First-principles data

the magnesium zinc molybdenum nitride MgZnMo2N4 (P-3m1) was studied in PBEsol+DMFT, where its calculated band gap equals 1.1 eV.
Within HSE06@PBE, LaLuO3 (Pnma) (-1.2% biaxial strain in the (100) plane) (remark: doubtful: a single step from semilocal orbitals may not be sound here) is found to have a calculated band gap of 7.4 eV. In experiments on unstrained LaLuO3 (perovskite, Pnma), the optical gap is 5.6 eV.
Cs4Au2AsSb (Amm2) was studied in TASK, where its calculated band gap equals 1.9 eV.
the Ta-Pd compound TaPd3 (Pmmn) was studied in r2SCAN meta-GGA, where its calculated band gap equals 0.0 eV.